non-crystalline HfO<sub>2</sub> carrying 6.7 OH per nm² of surface, surface Hf atom (bonded to 7 O, and to O of the adsorbate; 2.5 Å below the adsorbate-free surface's top heavy atom) beside intact adsorbed Si(OEt)4, areal coverage of 0.84 per square nanometer; HSE06 ΔSCF on r²SCAN+rVV10 geometries (remark: its lab check passed, but had no case like this; one small patch, and a learned potential made the glass; a bond of the surface opens; less sure for a transition metal in a compound); core-level Hf 4f7/2 binding-energy shift (relative to the substrate's own line) 0.61 eV
gas-phase reaction LaBr3 + NH3 → LaBr2(NH2) + HBr; CCSD(T)//PBE0-D3(BJ) (remark: not checked against measurements); reaction enthalpy at 298 K 119.5 kJ/mol
I* on Si/Ti-terminated Ti<sub>5</sub>Si<sub>3</sub>(0001); detailed balance with unit sticking on r²SCAN+rVV10//rev-vdW-DF2 (remark: the same calculation in rev-vdW-DF2 missed its lab check on binding energies; run without spin, with rev-vdW-DF2's change with spin added; the program warned about an electronic state); log10 of the desorption rate constant in s⁻¹ (200 °C) -30.0; log10 of the desorption rate constant in s⁻¹ (300 °C) -22.3; log10 of the desorption rate constant in s⁻¹ (400 °C) -16.9
4H-SiC, O<sub>C</sub>-F<sub>i</sub> associate, ground-state structure at each charge state q; HSE06 (remark: not checked against measurements); lowest principal value of the elastic dipole (positive if it expands the crystal) (charge 0) 7.4 eV; middle principal value of the elastic dipole (positive if it expands the crystal) (charge 0) 15.5 eV; highest principal value of the elastic dipole (positive if it expands the crystal) (charge 0) 23.6 eV
CdS in P6<sub>3</sub>mc, copper interstitial at the I<sub>2</sub> intrinsic stacking fault on the (0001) plane, defect charge of +1; r²SCAN (remark: not checked against measurements); segregation energy (on the lowest site in the fault, negative if bound, from the side of the polar fault on which the guest's energy is lower) -0.006 eV
gas-phase dissociative ionization e⁻ + ZrCp(NH2) → Zr(NH2)⁺ + Cp + 2 e⁻; ωB97M-V//ωB97X-D3(BJ) (remark: not checked against measurements); thermochemical threshold energy at 0 K 10.51 eV
gas-phase dissociative ionization e⁻ + WF5(NEtMe) → WF5 + NEtMe⁺ (rearranged) + 2 e⁻; B2GP-PLYP-D3(BJ)//ωB97X-D3(BJ) (remark: not checked against measurements); thermochemical threshold energy at 0 K 8.52 eV
slab of Si(111) whose top-layer atoms are each capped with one H, etch step (*Si)GeCl3 + HCl(g) → *SiH + GeCl4(g) (HCl breaking the last Ge-Si back bond), 1.15 nm² supercell; r²SCAN+rVV10 (remark: this method missed its lab check on barriers); activation barrier (from the adsorbed state) 2.40 eV; transition-state energy (relative to the separated reactants) 2.16 eV; reverse barrier (from the adsorbed products) 2.27 eV; overall barrier (largest rise from any state to a later one, desorption included) 2.40 eV